With DFT (PBEsol), we obtain for HfGa2Al (I4/mmm, #139) a c13 of 59.06 GPa, a c33 of 205.9 GPa, a c44 of 85.16 GPa, a free-carrier plasma energy averaged over all directions of 5.143 eV, an in-plane Drude plasma frequency of 5.233 eV and a c-axis unscreened plasma energy of 4.957 eV.

With r2SCAN meta-GGA, we obtain for Ta3NbW2Ru2 (Pmm2, #25) an E_form of -0.3 eV/atom.

Calculations on L11 PtCu (+4.5% biaxial strain in (11-20), no Poisson relaxation) with MEAM (force field) yield a minimum optical phonon frequency ω_min at the Γ point (imaginary modes negative) of 76.35 cm⁻¹.

With r2SCAN+rVV10, we obtain for WSnS2Se2 (P-3m1, #164) a mean atomic volume of 22 Å^3/atom.

Calculations on MnFe2Pt (I4/mmm) with MACE-MPA-0 (machine-learned potential) (remark: not the ground state; doubtful: it relaxed to a cell whose proportions differ from the given one's by over 8%; without LO-TO splitting) yield a top zone-centre optical mode of 236 cm⁻¹.

Calculations on InGaSSe (Cm, #8) ((001)-plane biaxial strain: -1.5%) with HSE06+D3(BJ) yield a computed bandgap of 2.1 eV.

With N12, we obtain for PtSbTe (Pmn2_1, #31) a DOS within ~0.2 eV of EF of 0.511 states/eV per atom.

With r2SCAN meta-GGA, we obtain for Nb5In3 (Cmmm, #65) a DOS within ~0.2 eV of EF of 0.589 states/eV per atom.

With r2SCAN+D4, we obtain for Cd3Hg2S4Te (Imm2) a CBM effective mass of 0.06 m_e.

With r2SCAN meta-GGA, we obtain for Ga2NAs (P3m1) (+0.5% biaxial strain in the (0001) plane) a DOS within ~0.2 eV of EF of 0.109 states/eV per atom, a free-carrier plasma energy averaged over all directions of 2.296 eV, an in-plane Drude plasma frequency of 2.531 eV, a c-axis unscreened plasma energy of 1.733 eV, a ⟨ρλ⟩ (orientational average) of 53.09 10⁻¹⁶ Ω m² and a ρ0λ within the basal plane of 42.28 10⁻¹⁶ Ω m².

Calculations on Li6AsSb (P-6m2) with PET-OMat-S (machine-learned potential) (remark: without LO-TO splitting) yield a top zone-centre optical mode of 449 cm⁻¹.

With BEEF-vdW, we obtain for Ta2CrFe (P4/mmm, #123) a mean atomic volume of 15 Å^3/atom.